Simulation summary

Within r²SCAN, Ce₃PuO₈ (cerium plutonium oxide) [Cmmm, no. 65] is found to have an electron mass (along c) of 5.4 m_e, an electron mass (along a) of 7.3 m_e and an electron mass (along b) of 11 m_e. Within r²SCAN, CdSr₂O₂Cl₂ [C2/m, no. 12] is found to have an electron mass (at 16° from the normal to the ab plane) of 0.48 m_e and an electron mass (across that direction) of 0.46 m_e. Within r²SCAN, Na2PdO2 [Cmc21] is found to have an electron mass (along a) of 0.72 m_e, an electron mass (along b) of 5.2 m_e and an electron mass (along c) of 8.3 m_e. Within r²SCAN, ThLiNSe [R3̄m, no. 166] is found to have an electron mass (in the ab plane) of 0.72 m_e and an electron mass (along c) of 0.52 m_e. Within r2SCAN+rVV10, KBSe₃ [Cc, no. 9] is found to have an electron mass (at 12° from the normal to the ab plane) of 0.94 m_e, an electron mass (at 12° from a) of 2.0 m_e and an electron mass (along b) of 4.9 m_e. KCuBr2F [P21/m] was studied in r2SCAN+rVV10, where its electron mass (along b) equals 2.5 m_e, its electron mass (along [101]) equals 12 m_e and its electron mass (at 10° from [10−1]) equals 30 m_e. Within r²SCAN, LiTaO₂ (lithium tantalum oxide) [P6₃/mmc, no. 194] is found to have an electron mass (in the ab plane) of 2.0 m_e and an electron mass (along c) of 4.1 m_e. Within r2SCAN+rVV10, C₁₀H₈CdN₂O₄S [P4̄2₁m, no. 113] is found to have an electron mass (in the ab plane) of 7.2 m_e and an electron mass (along c) of 13 m_e. TlIn2TiBr6 [P-1] was studied in r2SCAN+U+rVV10, where its electron mass (at 9° from a) equals 1.9 m_e, its electron mass (at 19° from [1−1−1]) equals 5.2 m_e and its electron mass (at 19° from the normal to the ac plane) equals 8.7 m_e. Within r2SCAN+rVV10, C₁₂H₃₀Cl₃CoN₆ [R3̄, no. 148] is found to have an electron mass (in the ab plane) of 28 m_e and an electron mass (along c) of 38 m_e. Ca2LaNbO6 [R3] was studied in r²SCAN, where its electron mass (in the ab plane) equals 5.4 m_e and its electron mass (along c) equals 3.8 m_e. Within r2SCAN+rVV10, Ba₅Sb₄ (barium antimonide) [Cmce, no. 64] is found to have an electron mass (along c) of 1.1 m_e, an electron mass (along b) of 1.5 m_e and an electron mass (along a) of 9.6 m_e. Within r²SCAN, Na₃Mn₂InS₆ (sodium manganese indium sulfide) [P1̄, no. 2] is found to have an electron mass (at 10° from [110]) of 0.99 m_e, an electron mass (at 16° from [1−11]) of 2.8 m_e and an electron mass (at 18° from [1−1−1]) of 20 m_e. PaPuO4 [I41/amd] was studied in r²SCAN, where its electron mass (in the ab plane) equals 2.5 m_e and its electron mass (along c) equals 5.9 m_e. Within r2SCAN+U, Mn₂NbV₃O₁₂ (manganese niobium vanadium oxide) [C2/m, no. 12] is found to have an electron mass (along b) of 1.4 m_e, an electron mass (at 2° from the normal to the bc plane) of 2.9 m_e and an electron mass (at 2° from c) of 9.5 m_e. Within r2SCAN+U, K₂NiPd₃F₁₂ (potassium nickel palladium fluoride) [P1, no. 1] is found to have an electron mass (at 17° from [10−1]) of 2.8 m_e, an electron mass (at 17° from a) of 7.2 m_e and an electron mass (at 13° from the normal to the ac plane) of 9.7 m_e.